Simulation summary

## β-Si3N4(0001) with 6.0 NH2 and 6.0 NH per nm², reaction N-W(NtBu)2(NMe2)* + N2H4 → N-W(NtBu)2(NHNH2)* + HNMe2 (co-reactant's ligand exchange; following N-H* + W(NtBu)2(NMe2)2 → N-W(NtBu)2(NMe2)* + HNMe2; the grafted W is bonded to one NH of the surface), 1.50 nm² cell
HSE06-D3(BJ)//r2SCAN+rVV10 results
remark: not checked against measurements
adsorption energy before reaction (negative if bound): -0.49 eV
reaction energy (from the separated reactants to the separated products): 0.10 eV
reaction energy (from the separated reactants to the separated products, at the best site found): -0.02 eV
reaction energy (from the separated reactants to the adsorbed products, before desorption): -0.19 eV
desorption energy of the gaseous product: 0.29 eV

## clean Cu(100) surface, surface Cu atom (bonded to 8 Cu, and to N of the adsorbate; 0.3 Å above the adsorbate-free surface's top heavy atom) beside intact adsorbed SiMe3(NMe2), surface coverage 0.99 nm⁻²
RPBE ΔSCF on r2SCAN+rVV10 geometries results
remark: its lab check passed, but had no case like this
core-level Cu 2p3/2 binding energy (from the Fermi level, calibrated to one measured line): 932.32 eV
core-level Cu 2p3/2 binding-energy shift (relative to the substrate's own line): -0.49 eV

## low quartz (silicon(IV) oxide), defect pair of a vacant oxygen site and sulfur on the oxygen site, charge -1, spin 1/2, about C1 symmetry, nucleus: Si with 3 O at 1.62 to 1.63 Å and 1 S at 2.07 Å, 3.59 Å from the atom with the most spin
DD-PBE0 on HSE06 geometries results
remark: a lower, rearranged state exists; the isotropic part lacks core polarization
isotropic ²⁹Si hyperfine coupling a: -19.1 MHz
axial ²⁹Si hyperfine coupling b (A∥ = a + 2b): -1.24 MHz

## cubic AlIr (Pm-3m), suspended (111)-oriented film, 0.43 nm in thickness,, conduction along [10-1] at 300 K, 5 layers of atoms, each face ending in aluminum
PBEsol + non-self-consistent spin-orbit coupling on rescaled r2SCAN geometries results
remark: not checked against measurements
ballistic conductance per width (Fermi level shifted by +0.2 eV): 1.80 G₀/nm